Simulation summary

ZnSnN2 [P-6m2]
functional: LAK
remark: doubtful
mean Fermi speed: 2.905 10⁵ m/s

B11 AgTi, +0.75% biaxial strain in the (001) plane
functional: PW91
remark: doubtful
mean Fermi speed: 2.783 10⁵ m/s

PbGeCTe [R3m, #160]
functional: rVV10
mean Fermi speed: 3.256 10⁵ m/s

NbTiN2 [P4/mmm, #123]
functional: PBE
remark: doubtful
mean Fermi speed: 7.204 10⁵ m/s

simple cubic Sn
functional: PW91
mean Fermi speed: 13.14 10⁵ m/s

CsCl-type RuZr
functional: WC
remark: doubtful
mean Fermi speed: 6.200 10⁵ m/s

InSe [P6_3/mmc, #194], on the lattice of InTe
functional: PBEsol
remark: doubtful
mean Fermi speed: 5.198 10⁵ m/s

TiSSe [R3m, #160]
functional: LDA
mean Fermi speed: 1.959 10⁵ m/s

hcp Re [P6_3/mmc, #194]
functional: rev-vdW-DF2
remark: doubtful
mean Fermi speed: 5.105 10⁵ m/s

WHfSbP [Imm2, #44], +2.4% biaxial strain in the (001) plane
functional: PBEsol
remark: doubtful
mean Fermi speed: 3.538 10⁵ m/s

ordered Si0.5Sn0.5 [P-3m1, #164]
functional: RPBE
mean Fermi speed: 4.061 10⁵ m/s

L10 AuCu [P4/mmm], +1% biaxial strain in the (001) plane, other dimensions held
functional: LDA
remark: doubtful
mean Fermi speed: 9.479 10⁵ m/s
energy relative to the unstrained structure: 3.598 meV/atom

La3Sc [Imm2], -2.4% uniaxial strain along [010]
functional: LDA
mean Fermi speed: 1.992 10⁵ m/s

ordered Sn0.25Si0.25Ge0.5 [Pmm2, #25]
functional: LDA
mean Fermi speed: 10.39 10⁵ m/s

NbN [Fm-3m]
functional: RPBE
remark: doubtful
mean Fermi speed: 7.996 10⁵ m/s

hexagonal close-packed Y
functional: r2SCAN
remark: doubtful
mean Fermi speed: 2.841 10⁵ m/s